Formula & Space group & Case & Method & Result \\
\hline
Ga-doped SiGe (20% Ge, [Ga] = 10^19.5 cm⁻³) grown at 800 °C & - & - & r²SCAN & log₁₀(p/cm⁻³) 19.50; dopant supersaturation -0.295 eV \\
WSeBr & F$\bar{4}$3m, cubic & - & HSE06 hybrid DFT & calculated minimum direct energy gap 1.83 eV \\
Al$_{2}$TeS$_{2}$ & Cc, monoclinic & - & HSE06 hybrid DFT & calculated energy band gap 2.2 eV \\
ZrO(SO4) & C2/c & - & HSE06 hybrid DFT & calculated energy band gap 5.2 eV \\
HfZrReCu & F$\bar{4}$3m, cubic & (1 1 0) surface plane & r²SCAN+rVV10 & work function φ 4.2 eV \\
Cs$_{2}$SeBr$_{6}$ & Fm$\bar{3}$m, cubic & H$_{\mathrm{i}}$ center & r²SCAN+rVV10, against HSE06's band edges & donor transition level below the conduction band minimum 0.97 eV; acceptor level of interstitial hydrogen above the valence-band maximum 1.57 eV; depth of the deepest CTL from the closest band edge 0.97 eV \\
Si: the Si(001) surface with 1 B, 2 Cl and 2 H added, structure 903d76 & - & - & PBEsol & E − E$_{start}$ -0.40 eV \\
ZrTa4B10 & R-3m & interstitial H & r2SCAN meta-GGA & E$_{bind}$ (single H interstitial) -0.80 eV; relaxation volume Ω$_{rel}$ of an interstitial hydrogen atom 1.3 Å³; Δμ$_{tot}$ of the cell upon incorporation of a single H atom 0.00 μ_B \\